{"formula": "a single S adatom on Cu(111)", "xc": "transition-state theory on PBEsol with r2SCAN+rVV10's prefactor", "remark": "the same calculation in r2SCAN+rVV10 missed its lab check on barriers; only a scale, as the barrier is under 3 kT", "per-path rate constant for hopping in the lowest-barrier direction at 400 °C [s⁻¹]": 2.7e+11}